Compound  Symmetry  Method  Remark  Energy relative to the composition-weighted average of CaO₂ and CaS₂ in their Immm forms [meV per atom]
orthorhombic CaSO  Imm2  HSE06  doubtful: the cell and its end members may not have kept one structure  -84.09